Computed values

According to hybrid DFT (HSE06), interstitial O near the interface of amorphous Al2O3 on amorphous InGaZnO4 (4.4 Å into the amorphous InGaZnO4 from interface 1, bonded to 2 O at charge +2, bonded to 2 Ga + 1 Zn at charge -2) (remark: one site in one model; a metastable level; includes a wider rearrangement of the stack; its depth differs with its charge; this method missed its lab check) has a (+2/+1) charge transition level above the VBM of amorphous InGaZnO$_{4}$ of 1.05 eV, an energy from the +2/+1 transition level up to the amorphous InGaZnO$_{4}$ CBM of 1.57 eV, a (+2/+1) charge transition level above the VBM of amorphous Al$_{2}$O$_{3}$ of 0.64 eV and an energy from the +2/+1 transition level up to the amorphous Al$_{2}$O$_{3}$ CBM of 4.80 eV.
At the hybrid DFT (HSE06) level, nitrogen substituting for oxygen near the interface of amorphous SiO$_{2}$ on amorphous InGaZnO$_{4}$, model 2 (3.5 Å deep in a-InGaZnO$_{4}$, measured from interface 1) (remark: one site in one model; the glass itself may hold the carrier; includes a wider rearrangement of the stack; an unsure charge correction; this method missed its lab check) shows a (+5/-1) charge transition level above the VBM of amorphous InGaZnO$_{4}$ of 2.21 eV.
According to HISS, S-decorated O vacancy near the interface of amorphous HfO$_{2}$ on amorphous InGaZnO$_{4}$ (0.0 Å deep in a-HfO$_{2}$, measured from interface 1) (remark: one site in one model; the glass itself may hold the carrier; includes a wider rearrangement of the stack; the same calculation in HSE06 missed its lab check) has a (+4/+2) charge transition level above the VBM of amorphous InGaZnO$_{4}$ of 2.90 eV.